DFT results

| crystal | symmetry | theory | remark | result |
|---|---|---|---|---|
| Mg2ScCr3Se8 | R-3m | r2SCAN | - | maximum local magnetic moment 2.95 Bohr magnetons; magnetisation μ_0M 0.00 T; ferromagnetic stabilization energy relative to the lowest competing magnetic order -2 meV per magnetic atom |
| Ca6MnAl(BO3)6 | P-1 | r2SCAN+U | the magnetic order is undecided | maximum local magnetic moment 3.34 Bohr magnetons; magnetisation μ_0M 0.14 T; ferromagnetic stabilization energy relative to the lowest competing magnetic order 0.0 meV per magnetic atom |
| Nd4Mg3Co2 | P2/m | r2SCAN | 4f moments left out; the magnetic order is undecided | maximum local magnetic moment 1.35 Bohr magnetons; magnetisation μ_0M 0.00 T; Fermi-level spin polarization magnitude 0.00 %; ferromagnetic stabilization energy relative to the lowest competing magnetic order -1 meV per magnetic atom |
| Yb2FeS4 | Fd-3m | r2SCAN | - | maximum local magnetic moment 3.68 Bohr magnetons; magnetisation μ_0M 0.44 T; Fermi-level spin polarization magnitude 100 %; ferromagnetic stabilization energy relative to the lowest competing magnetic order 6 meV per magnetic atom |